Cs₂SiCl₂F₄ (space group I4/mmm), -0.5% biaxial strain in the (110) plane / DFT (r2SCAN) / hole mass (harmonic mean over directions): 2.165 m_e / energy relative to the unstrained cell: 0.224 meV/atom / mean in-plane stress, positive in tension: -0.109 GPa
Ga₂AlAs₂Sb (space group I4̄m2) / DFT-PBE / lowest optical phonon at the zone centre (negative if imaginary): 57.96 cm⁻¹
Pb₄AlRuTa₂O₁₂ (space group I4/mmm) / MACE-MPA-0 (machine-learned potential) / elastic constant C44: 68.97 GPa
Ta2NbWSe8 (space group P2/m) / DFT (r2SCAN) (remark: doubtful: it includes the strain energy of another functional's geometry) / formation energy: -0.6 eV/atom